Simulation summary

gas-phase ion-pair formation e⁻ + FeCpCl(CO)2 → FeCp(CO)2⁺ + Cl⁻ + e⁻ | r²SCAN-D4//ωB97X-D3(BJ) (remark: not checked against measurements) | thermochemical reaction threshold ΔE(0 K): 6.81 eV
ion-pair production in the gas phase (e + MoCl2Br → MoCl2⁺ + Br⁻ + e) | CCSD(T)//ωB97X-D3(BJ) (remark: not checked against measurements) | thermochemical reaction threshold ΔE(0 K): 8.67 eV
gas-phase reaction e + RuFCl2 → RuCl2 + F⁺ + 2e | CCSD(T)//ωB97X-D3(BJ) (remark: not checked against measurements) | thermochemical reaction threshold ΔE(0 K): 20.59 eV
gas-phase reaction e + InHF2 → InHF + F⁺ + 2e | PBE0-D3(BJ)//ωB97X-D3(BJ) (remark: not checked against measurements) | thermochemical reaction threshold ΔE(0 K): 22.03 eV
gas-phase ion-pair formation e⁻ + Ge(OH)(OiPr) → Ge(OiPr)⁺ + OH⁻ + e⁻ | CCSD(T)//ωB97X-D3(BJ) (remark: not checked against measurements) | thermochemical reaction threshold ΔE(0 K): 9.07 eV
gas-phase dissociative ionization e⁻ + WO(NMe2)2 → WO(NMe2)⁺ + NMe2 + 2 e⁻ | r²SCAN-D4//ωB97X-D3(BJ) (remark: not checked against measurements; a ground state's spin is unsure) | thermochemical reaction threshold ΔE(0 K): 11.09 eV
loss of H⁻ from BHF on gas-phase electron attachment to leave neutral BF | CCSD(T)//ωB97X-D3(BJ) (remark: not checked against measurements) | thermochemical reaction threshold ΔE(0 K): 1.23 eV
gas-phase dissociative electron attachment e⁻ + GaMe2(NH2) → GaMe(NH2)⁻ + CH3 | CCSD(T)//ωB97X-D3(BJ) (remark: not checked against measurements) | thermochemical reaction threshold ΔE(0 K): 2.10 eV